Q: What does r²SCAN with spin–orbit coupling give for Co6 Zn6 Zr1 (space group Immm)?
A: The magnetic anisotropy constant is 0.21 MJ/m³, the magnetic anisotropy energy is 0.037 meV per magnetic atom, the magnetic anisotropy field is 0.80 T, the magnetic hardness parameter is 0.79 and the bound on the energy product is 83 kJ/m³.

Q: What does r2SCAN meta-GGA give for a neutral Ti vacancy in CaTiN2 (space group Pmmn) (Ti-rich)?
A: The formation energy is 8.68 eV.

Task: estimate the r²SCAN+rVV10 result for the 193Ir Mössbauer spectrum of Ba6IrO2 (space group C2/c).
Answer: quadrupole splitting (Ir) 1.55 mm/s, field gradient Vzz (Ir) 9.42 ×10²¹ V/m² and field gradient's asymmetry (Ir) 0.64

Q: What does r²SCAN with spin–orbit coupling give for Ba2 Mn1 O7 Si2 (space group P-42_1m)?
A: The magnetic anisotropy constant is 0.0013 MJ/m³ and the magnetic anisotropy energy is 0.0015 meV per magnetic atom.

Q: What does HSE06 with spin–orbit coupling give for Ge1 S1 Sb1 (space group Pnna)?
A: The undoped conductivity over relaxation time (900 K) is 5.7e-05 ×10¹⁸ per Ω m s.

Task: estimate the r²SCAN+rVV10 result for C2/c SrSiO3 (11-1) with an I4_1md TaP (001) overlayer.
Answer: shortest distance across 1.73 Å and interface dipole 0.72 eV

Q: What does r2SCAN meta-GGA give for BaO on SiGe3 (remark: a learned potential made the glass; this method failed its lab check)?
A: The insulator density is 5.281 g/cm³ and the insulator's optical permittivity is 3.736.

Q: What does r²SCAN with HSE06 band edges give for antisite Ga on the vanadium sublattice in Ga1 O4 V1 (space group C2/m) (remark: further charges may be stable)?
A: The classical barrier to nonradiative capture (electron capture at charge -1) is 0.18 eV.

Q: What does r²SCAN with HSE06 band edges give for a Cl atom occupying an O lattice site in rhombohedral BaTiO3 (at the defect's most favorable μ limit) (remark: further charges may be stable)?
A: The formation energy with Fermi level at valence band top (charge +1) is -1.24 eV.

Q: What does r²SCAN+rVV10 give for Mg3 Mn1 Te4 (space group P-4m2)?
A: The rms displacement at 298 K (Mg, c) is 0.152 Å, the rms displacement at 298 K (Mg, perpendicular to c) is 0.145 Å, the rms displacement at 298 K (Mn, c) is 0.148 Å, the rms displacement at 298 K (Mn, perpendicular to c) is 0.143 Å, the rms displacement at 298 K (Te, c) is 0.141 Å and the rms displacement at 298 K (Te, perpendicular to c) is 0.133 Å.

Task: estimate the r2SCAN meta-GGA result for a neutral Ta vacancy in C5 Ta2 Zr4 (space group C2/m) (Ta-rich growth conditions).
Answer: unrelaxed formation energy 7.49 eV

Task: estimate the r²SCAN with HSE06 band edges result for a Pb atom occupying a Bi lattice site in Bi1 Cr4 O14 Rb1 (space group P2_1/c) (Δμ from equilibrium with the host's decomposition products).
Answer: formation energy with Fermi level in mid gap 0.66 eV